monoclinic ZrSi3O8 (Pm) / PBE / average Si-site bond length (5 nearest neighbors) 1.748 Å